Formula, System, Functional, Remark, Result
α-cristobalite SiO2(101) with 4.9 single silanols per nm², "reaction O-SiCl3* + H2O + pyridine → O-SiCl2(OH)* + pyridine·HCl (co-reactant's ligand exchange; following O-H* + SiCl4 → O-SiCl3* + HCl; the grafted Si is bonded to one O of the surface), 1.63 nm² cell", r2SCAN+rVV10, this method missed its lab check on barriers; a higher saddle may lie on the way; the saddle covers only a later part of the step, "activation energy Ea measured from the adsorbed state 0.14 eV; ETS relative to the separated reactants -1.59 eV; overall barrier Eb (biggest climb from any state to a downstream state, up to and including desorption) 1.50 eV"
Ga₂O₃ glass, "reaction Ga-O + NH3 → Ga-NH2 + H-O of one molecule with one Ga-O bond, bond selected as typical, Ga–O distance 2.01 Å, first shell of 6 O for the attacked Ga and 3 Ga for the leaving O, Ga–O–Ga angles involving the bond 112°, 136°", r2SCAN+rVV10, not checked against measurements; a learned potential made the glass; other bonds change too; the search is unsure in glasses with a metal; includes a lasting rearrangement of the glass, pre-reactive complex energy relative to the separated reactants (free molecule and empty glass) 1.08 eV
α-aluminum oxide, "Ni atom occupying an Al lattice site (Ni_Al), charge 0, spin 1/2, about C1 symmetry, nucleus: O with 3 Al at 1.84 to 1.94 Å and 1 Ni at 1.94 Å, 1.94 Å from the atom with the most spin", DD-PBE0 on HSE06 geometries, "the sign means little, as η is near 1", ¹⁷O quadrupole coupling constant -3.22 MHz
uncoated AlN(101̄0) substrate, "ordered monolayer of the carboxylic acid C7HF5O2 (R-COOH → RCOO* + H*, R = pentafluorophenyl, H* on a surface anion)", optB88-vdW on rev-vdW-DF2 geometries, this kind of calculation missed its lab check, "surface density that minimises the energy per adsorbed molecule (2.59, 3.24 and 4.32 compared) 3.24 molecules/nm²"